r2SCAN gives Rh3AgGa2 in P2/m an average distance from the Ag site to its 12 nearest neighbors of 2.806 Å.